Calculations on lead on the hafnium site in m-HfO<sub>2</sub> (M<sub>tot</sub> = 1 μ_B at q = -1, M<sub>tot</sub> = 0 μ_B at q = -2) with DD-r2SCAN (remark: one charge is never the lowest (negative U); the host also self-traps holes; such barriers missed their lab check, and real ones can be far lower) yield a classical thermal barrier for hole capture from the 1D configuration-coordinate model, starting charge state -2 of 1.87 eV and a ΔE<sub>b</sub> for h⁺ capture (Marcus), initial charge state -2 of 1.39 eV.